crystal, case, method, E_bind for (Cl_Se–V_Zn)⁻ from Cl_Se⁺ + V_Zn²⁻ (energy cost of separating the pair) [eV]
zincblende ZnSe, Cl_Se-V_Zn complex, r2SCAN meta-GGA, 1.27